Simulation summary

According to GGA-PBE, NaBiO2(001) (space group C2/c) (film thickness 4.8 Å) has an ionization energy of 4.76 eV.

At the r2SCAN meta-GGA level, Ga2AlN3(010) (space group Imm2) (film thickness 9.5 Å) shows an ionization energy of 6.12 eV.

According to PBEsol+D3, In2SeS(100) (space group Pmn2_1) (film thickness 8.1 Å) has an ionization energy of 5.29 eV.

At the RPBE level, the (110) surface of C (space group Fd-3m) (8.8 Å film, hydrogen-capped) shows an ionization energy of 3.21 eV.

According to DFT-LDA, the (001) surface of GeTe (space group Pnma) (6.4 Å film) has an ionization energy of 4.99 eV.

According to r²SCAN+rVV10, a sheet of SiH (space group P-3m1) (2 layers) has an ionization energy of 5.29 eV.

According to r²SCAN+SOC, a 2D form of bismuth tellurium iodide (BiTeI) (space group P3m1) (3-layer) (remark: doubtful) has an ionization energy of 6.02 eV.

At the PBE+rVV10L level, a 2D form of WMoS3Se (space group Pm) (2-layer) (remark: doubtful) shows an ionization energy of 5.63 eV.